| Compound | Space group | Theory | Shortest Ti–S bond length [Å] | Shortest Au–S bond length [Å] |
|---|---|---|---|---|
| rhombohedral AuTi₃S₆ | R3̄ | r2SCAN | 2.42 | 2.63 |